| Formula | Space group | Functional | Remark | Result |
|---|---|---|---|---|
| AgIn5S4Se4 | P-42m | PET-OMat-S (machine-learned potential) | - | C44 15.86 GPa; polycrystalline Poisson's ratio ν (Hill average) 0.279; polycrystalline longitudinal sound velocity 3.066 km/s; v_t (polycrystal) 1.699 km/s; θ_D from the mean sound velocity 184.2 K |
| rhombohedral Sn₂CGe | R3m | PET-OMAD-S (machine-learned potential) | - | C44 21.70 GPa; polycrystalline Poisson's ratio ν (Hill average) 0.334; empirical-model Hv 4.189 GPa; polycrystalline longitudinal sound velocity 4.231 km/s; v_t (polycrystal) 2.114 km/s; θ_D from the mean sound velocity 253.8 K |
| K2LiNbO4 | I-4 | MACE-MPA-0 (machine-learned potential) | doubtful: it relaxed to a cell whose proportions differ from the given one's by over 8% | C44 22.17 GPa; polycrystalline Poisson's ratio ν (Hill average) 0.350; polycrystalline longitudinal sound velocity 4.479 km/s; v_t (polycrystal) 2.149 km/s; θ_D from the mean sound velocity 276.6 K |
| Ca2AsCl | P4/mmm | PBEsol | - | C44 22.70 GPa; polycrystalline Poisson's ratio ν (Hill average) 0.225; polycrystalline longitudinal sound velocity 5.157 km/s; v_t (polycrystal) 3.071 km/s; θ_D from the mean sound velocity 347.1 K |